DFT results

Crystal & Symmetry & System & observed & Functional & Remark & Result \\
\hline
B1 YN(210) & - & top layer YN, then YN & - & r2SCAN & - & calculated E$_{gap}$ at the surface 0.58 eV \\
Ni$_{2}$ZrSb & #194 & neutral missing Ni atom (VNi), Ni-rich limit & - & r2SCAN & - & formation energy without structural relaxation 0.78 eV; Δμ$_{tot}$ 0.0 μB \\
geikielite (MgTiO$_{3}$) & #148 & - & band gap = 3.7 eV (298 K) & r2SCAN & - & calculated band-gap energy 4.06 eV \\
BaSn$_{0.095}$Ti$_{0.905}$O$_{3}$ & #221 & random solid solution & - & r2SCAN & The cell didn't keep the structure that is given, since the atoms of one kind of site moved 0.12 Å together, so its values are those of a distorted form & mean Ti–O bond distance in the given structure 2.01 Å; mean Sn–O bond distance in the given structure 2.07 Å \\
Ba$_{5}$Nb$_{2}$O$_{9}$(O$_{2}$) & #15 & (110) face, top layer half a plane of Ba$_{4}$O$_{2}$, then O, from the bulk band edges & - & HSE06 & - & ionization potential (IP) 4.53 eV \\
Ba$_{3}$MnSn$_{2}$O$_{9}$(10$\bar{1}$0) & #164 & top layer half a plane of O, then BaSnO, 2 O and BaSnO, from the bulk band edges & - & r²SCAN+U & - & ionization potential (IP) 6.53 eV \\
Ti3SnO7 & P21/m & O vacancy, site 2e at 0.34 0.25 0.45, in the growth that favours it most & - & r²SCAN with HSE06 band edges & further charges may be stable; By its imaginary polar vibration the perfect crystal would distort at 0 K, and these numbers are for the undistorted form & formation energy for E$_{F}$ in the middle of the band gap 0.27 eV \\
Re3S4Br & P21/c & (001) surface, ending in S over ReS2 & - & r2SCAN & - & perpendicular relaxation of the outermost sulfur atoms away from the slab's central plane 0.01 Å \\